{"compound": "Ag2HgGeTeS3", "space_group": "Cm", "system": "hole transport", "method": "HSE06 + SOC", "(PF/τ)_max (300 K) [×10¹⁰ W/(m K² s)]": 15, "(PF/τ)_max (600 K) [×10¹⁰ W/(m K² s)]": 31, "(PF/τ)_max (900 K) [×10¹⁰ W/(m K² s)]": 43}
{"compound": "rhombohedral Bi", "system": "hole transport", "method": "r²SCAN + SOC", "remark": "The undoped crystal's own electrons and holes change the coefficient by 10 μV/K or more up to 10¹⁹ per cm³ at 300 K, up to 10²⁰ at 600 K and up to 10²⁰ at 900 K, and the second set's often at heavier doping and lower temperature too. Those values, of which some even have their sign reversed, hang on the overlap, and on giving electrons and holes the same relaxation time. r2SCAN can close a real gap. HSE06 gives these bands no gap", "(PF/τ)_max (300 K) [×10¹⁰ W/(m K² s)]": 63, "(PF/τ)_max (600 K) [×10¹⁰ W/(m K² s)]": 150, "(PF/τ)_max (900 K) [×10¹⁰ W/(m K² s)]": 210}
{"compound": "In2SiS3", "space_group": "P-1", "system": "free carriers (electrons)", "method": "HSE06 + SOC", "(PF/τ)_max (300 K) [×10¹⁰ W/(m K² s)]": 10, "(PF/τ)_max (600 K) [×10¹⁰ W/(m K² s)]": 25, "(PF/τ)_max (900 K) [×10¹⁰ W/(m K² s)]": 40}
{"compound": "Cu2GeO3", "space_group": "Imm2", "system": "hole transport", "method": "r²SCAN + SOC", "remark": "The undoped crystal's own electrons and holes change the coefficient by 10 μV/K or more up to 10²⁰ per cm³ at 300 K, up to 10²¹ at 600 K and up to 10²¹ at 900 K, and the second set's often at heavier doping and lower temperature too. Those values, of which some even have their sign reversed, hang on the gap, and on giving electrons and holes the same relaxation time. r2SCAN can close a real gap. HSE06 gives these bands a gap of 1.30 eV", "(PF/τ)_max (300 K) [×10¹⁰ W/(m K² s)]": 8.3, "(PF/τ)_max (600 K) [×10¹⁰ W/(m K² s)]": 13, "(PF/τ)_max (900 K) [×10¹⁰ W/(m K² s)]": 4.3}
{"compound": "Cu2SiO3", "space_group": "Cmc2_1", "system": "hole transport", "method": "r²SCAN + SOC", "(PF/τ)_max (300 K) [×10¹⁰ W/(m K² s)]": 16, "(PF/τ)_max (600 K) [×10¹⁰ W/(m K² s)]": 38, "(PF/τ)_max (900 K) [×10¹⁰ W/(m K² s)]": 52}
{"compound": "Rb3IO5", "space_group": "Cmcm", "system": "hole transport", "method": "HSE06 + SOC", "remark": "The holes are so heavy that they may hop rather than move in bands, which the calculation assumes", "(PF/τ)_max (300 K) [×10¹⁰ W/(m K² s)]": 5.1, "(PF/τ)_max (600 K) [×10¹⁰ W/(m K² s)]": 5.6, "(PF/τ)_max (900 K) [×10¹⁰ W/(m K² s)]": 5.1}
{"compound": "trirutile Bi2MgO6", "system": "free carriers (electrons)", "method": "HSE06 + SOC", "(PF/τ)_max (300 K) [×10¹⁰ W/(m K² s)]": 1.9, "(PF/τ)_max (600 K) [×10¹⁰ W/(m K² s)]": 5.2, "(PF/τ)_max (900 K) [×10¹⁰ W/(m K² s)]": 9.3}
{"compound": "InRhO3 perovskite", "system": "free carriers (electrons)", "method": "HSE06 + SOC", "max. power factor/τ (Seebeck magnitude ≥ 100 μV/K, T = 300 K) [×10¹⁰ W/(m K² s)]": 2.8}